First-principles data

Within SOGGA, the Cs3PtO4 (100) surface in #139 (slab thickness = 6.7 Å) (remark: doubtful: it includes the strain energy of another functional's geometry) is found to have a surface energy of 0.34 J/m².

Within HSE06 hybrid DFT, the HfGeS (100) surface in #129 (slab thickness = 7.2 Å) (remark: doubtful: it includes the strain energy of another functional's geometry) is found to have a surface energy of 1.18 J/m².

Within r2SCAN+D4, the (001) surface of Ga4SiO8 in C2/m (15.1 Å film) is found to have a surface energy of 1.81 J/m².

the Pd6SnTe2 (10-10) surface in #189 (slab thickness = 12.9 Å) was studied in HSE06 hybrid DFT (remark: doubtful: it includes the strain energy of another functional's geometry), where its surface energy equals 0.62 J/m².